Calculated properties

- NiZr2S4(40-1) slab in C2/m, No. 12: r2SCAN work function 4.78 eV